Simulation summary

calcite lutetium orthoborate, Si atom occupying a B lattice site, 1 in 6 | PBE+D3(BJ) | net magnetic moment of the simulation cell (spin only) 1 μB | highest spin moment of any atom 0.677 μB
cubic BaCl2 (space group Fm-3m), (110) surface, 7.7 Å film | DFT (PBE) | E_vac − E_CBM 1.42 eV
PtSSe (space group C2/m, No. 12), Sb atom occupying a S lattice site, 1 in 12 | DFT (PBE) (remark: doubtful: it includes the strain energy of another functional's geometry) | ΔE_sub 0.26 eV
RbLi2H3 (space group P-3m1, No. 164), Mg atom occupying a Li lattice site, 1 in 8 | HSE06 hybrid DFT | calculated max. energy gap near E_F 3.333 eV | calculated energy separation between the highest filled and lowest empty states 0.000 eV
Na2VBiO6 (space group R3, No. 146) | AM05 | volume per atom 13.1 Å3/atom
BaSrNBr (space group R3m, No. 160), C atom occupying a N lattice site, 1 in 7 | PW91 | calculated max. energy gap near E_F 0.717 eV | calculated energy separation between the highest filled and lowest empty states 0.317 eV
tungsten disulphide (WS2) (space group P63/mmc, No. 194), Te atom occupying a S lattice site, 1 in 16 | DFT (PBE) (remark: doubtful: it includes the strain energy of another functional's geometry) | ΔE_sub 1.31 eV
AuAlTe2(11-20) surface (space group P3m1, No. 156), 6.6 Å film | DFT (PBEsol) | E_vac − E_CBM 4.69 eV